First-principles data

crystal  space group  case  theory  remark  result
dehydrated surface of amorphous SiO₂ bearing strained, exposed Si centers and 1.4 free OH groups per square nanometer  -  Ge2H6 adsorbed, simulation cell cross-section 1.45 nm²  optB88-vdW//r2SCAN+rVV10  not checked against measurements; one patch of a glass that a learned potential made; the slab has a lower form  adsorption energy for molecular (undissociated) adsorption, negative if favorable -0.68 eV
Nb/N co-substituted tetragonal ZrO₂ of space group P42/nmc, with Nb on 3.12% of cation sites and N on 1.56% of anion sites  -  zero stress, one Zr₃₁NbO₆₃N special quasirandom structure (SQS)  DFT (LDA)  not checked against measurements  average ion-clamped dielectric constant ε∞ 5.70
bare Cu(111)  -  inhibitor layer of ethanol (bound by EtOH → C2H5O* + ½ H2), 1.48 nm² cell  r2SCAN+rVV10  this method missed its lab check on layers' densities and losses  coverage-dependent reaction energy per added molecule (4 to 4.7 molecules per nm²) -0.37 eV; coverage-dependent reaction energy per added molecule (4.7 to 5.4 molecules per nm²) -0.08 eV
dimerized Ge(100)-(2×1) surface saturated with one H atom per dimer atom  -  reaction SnCl4 → SnCl3* + Cl*, 1.28 nm² supercell, gas pressure 10 Pa  transition-state theory on optB88-vdW//r2SCAN+rVV10  r2SCAN+rVV10 missed its lab check on sticking probabilities; a lower path may exist; with estimated vibrations  log10(net TOF / s⁻¹) at 150 °C, without competing reactions -8.9; log10(net TOF / s⁻¹) at 250 °C, without competing reactions -7.1; log10(net TOF / s⁻¹) at 350 °C, without competing reactions -6.0; log10(net TOF / s⁻¹) at 450 °C, without competing reactions -6.3
interstitial H₂ in amorphous In-Ga-O (In:Ga = 1:5)  -  sites beside voids, averaged  r2SCAN + transition-state theory  a learned potential made the glass; not checked against measurements  log₁₀(k/s⁻¹), H₂ to M–H + hydroxyl via the lowest barrier, charge state 0, 100 °C 2.2; log₁₀(k/s⁻¹), H₂ to M–H + hydroxyl via the lowest barrier, charge state 0, 250 °C 5.0; log₁₀(k/s⁻¹), H₂ to M–H + hydroxyl via the lowest barrier, charge state 0, 400 °C 6.6
surface reaction CH₂CCHCH(ads) + O(ads) → CH₂CCHC(ads) + OH(ads) on Ir(111)  -  -  RPBE//rev-vdW-DF2  not checked against measurements  surface reaction energy ΔE, each adsorbate in its own cell 0.24 eV
antiparallel bilayer of PtSe2 on HfS2 with its upper layer shifted 1/6 of the cell's long diagonal from AbC CbA stacking  -  sites lettered from the bottom, anions in capitals, strained to a common lattice, AbC AcB is at 1/3  r2SCAN+rVV10  not checked against measurements  stacking energy ΔE_stack relative to the AbC AcB registry 47.48 meV per unit cell; van der Waals gap (distance between facing atomic planes) 3.443 Å; potential step (top vacuum minus bottom vacuum) 67.4 mV
cubic Y2O3  Ia-3  interstitial Au  DFT-HSE06  a lower state may be missing; spin-orbit coupling matters here, and is left out; the carriers may be the host's own; less sure for a partly filled d or f shell; the host's gap may be too narrow; the guest may have taken a host atom's site; this method missed its lab check  (+/−) defect level above the top of the valence band 3.54 eV; (+/−) defect level below the bottom of the conduction band 2.12 eV
a free-standing (001) film of 6 cation layers cut from polar orthorhombic (Pca21) HfO2  -  polar axis c, with 4 H2O taken up on each face and 1 × (H⁺ taken off on the positive face and H⁺ added on the negative face) per 26 Å² cell  r2SCAN+rVV10  not checked against measurements  effective coordination number in cation layer 1, counted from the positively polarized surface 6.7; effective coordination number in cation layer 2, counted from the positively polarized surface 6.8; effective coordination number in cation layer 3, counted from the positively polarized surface 6.8; effective coordination number in cation layer 4, counted from the positively polarized surface 6.8; effective coordination number in cation layer 5, counted from the positively polarized surface 6.8; effective coordination number in cation layer 6, counted from the positively polarized surface 6.8
the reaction RuH(PF3)2* → RuH(PF3)* + PF3* on Ru(0001)  -  -  RPBE//rev-vdW-DF2  this method puts whole depositions too far uphill; a bond is so stretched that an adsorbate may be little more than its pieces; a ligand is bound by another atom than usual  surface reaction energy ΔE, each adsorbate in its own cell -0.44 eV
Rh3 on F-terminated α-Al₂O₃(0001) (bridging F density 15.3 nm⁻²)  -  most favorable adsorption geometry found, cluster unreacted with the surface  r2SCAN+rVV10  this method missed its lab check  Eb = [n E_adatom/slab − E_cluster/slab − (n − 1) E_slab]/n 1.85 eV; E_(N−1) + E1 − EN (adsorbed clusters and isolated adatom) 3.07 eV; E/atom above the bulk metal 3.74 eV; per-atom atomisation energy of the adsorbed cluster into gas-phase atoms, leaving the clean slab 2.04 eV
5-atom Cu nucleus on a W(110) substrate  -  before reaction with the surface  DFT-PBEsol  the same calculation in r2SCAN+rVV10 missed its lab check  energy of the heaped or upright form less the flat-lying form 0.98 eV
O at an interstitial site in amorphous Ga-Zn oxide (Ga:Zn = 1:2 at. ratio)  -  where, in charge state 0, a peroxide bond joins an O lying 1.89 Å from Ga and 2.03 Å from Zn to an O lying 2.05, 2.23 and 2.24 Å from three Zn atoms  DFT-r2SCAN  a learned potential made the glass; not checked against measurements, and a related check on crystals missed; the RPA puts such levels lower in energy; one site in one model  (0/2−) defect level below the bottom of the conduction band 1.13 eV
amorphous 2:1:2 indium-gallium-zinc oxide  -  15 O atoms (those within 4 Å of the defect) at an O vacancy holding two H (charge 0; as two H on metals; the missing O was bonded to 3 In and 1 Ga; nearest metals Ga at 1.9 Å, In at 2.3 Å, In at 2.6 Å, In at 2.6 Å and Ga at 3.3 Å)  DFT-r2SCAN  not checked against measurements; a learned potential made the glass  average initial-state O 1s core-level binding energy shift relative to the same atoms in the defect-free structure 0.10 eV
reaction cyclo[C(CH3)CH2CH2CHCH]* → MeCpH* + H* on Sc/Si-terminated ScSi(010) (axes c < a < b)  -  MeCpH: 1-methylcyclopentadiene  RPBE//rev-vdW-DF2  not checked against measurements; the program warned about an electronic state  surface reaction energy ΔE, each adsorbate in its own cell 0.31 eV
gaseous Ir(C2H4)(CO)  -  name: carbonyl(ethylene)iridium  binary-encounter-Bethe (BEB) theory on Hartree-Fock orbitals with an ωB97M-V threshold  not checked against measurements; Hartree-Fock's electronic state may differ from DFT's  Maxwell-averaged electron ionisation rate coefficient ⟨σv⟩ at Te = 2 eV 6.3e-16 m³/s; Maxwell-averaged electron ionisation rate coefficient ⟨σv⟩ at Te = 3 eV 4.1e-15 m³/s; Maxwell-averaged electron ionisation rate coefficient ⟨σv⟩ at Te = 5 eV 2.2e-14 m³/s; Maxwell-averaged electron ionisation rate coefficient ⟨σv⟩ at Te = 10 eV 1e-13 m³/s